Calculated properties

Within HSE06, V2Nb2Ta [Cmcm] (remark: doubtful: it relaxed to a cell whose proportions differ from the given one's by over 8%) is found to have a density of states N(E) averaged over approximately EF ± 0.4 eV of 1.107 states/eV per atom, a frequency of the highest optical mode at Γ in the computed cell of 244.0 cm-1 and a ΔE_mix vs. I4/mmm Ta3V2 and I4/mmm Nb3V2 of 4.600 meV/atom. Within LDA, Ca2MgIn3Zn4 [C222] is found to have a density of states N(E) averaged over approximately EF ± 0.4 eV of 0.401 states/eV per atom. Within r²SCAN, MnAuRhTa [I-4m2] (same cell size and shape as TaRhNiMn) is found to have a density of states N(E) averaged over approximately EF ± 0.4 eV of 0.514 states/eV per atom, a frequency of the highest optical mode at Γ in the computed cell of 274.6 cm-1 and a largest on-site spin moment of 3.457 μB. Ga3ZrHf5N3 [Cm] was studied in r²SCAN, where its density of states N(E) averaged over approximately EF ± 0.4 eV equals 0.333 states/eV per atom, its frequency of the highest optical mode at Γ in the computed cell equals 546.5 cm-1 and its ΔE_mix vs. R3m Hf2GaN and R3m Zr2GaN equals 0.997 meV/atom.